Simulation summary

Mg2CdHgZn4Te8 in Amm2, no. 38 by B1WC (remark: doubtful: it includes the strain energy of another functional's geometry) → energy of mixing from MgCdZn2Te4 and MgHgZn2Te4 in the I-42m structure 0.071 meV/atom